## ZrTi3Si4 in Pm
HSE06 hybrid DFT results
computed band gap: 0.00 eV

## InCu2KCl6 in R-3, #148
r2SCAN+rVV10 results
energy spacing of the two uppermost valence bands: 0.00 eV

## U3PbCs4S12 in Im-3m, #229
HSE06 hybrid DFT results
computed band gap: 1.28 eV

## C13H19NO5 in P21, #4
HSE06 hybrid DFT results
computed band gap: 5.84 eV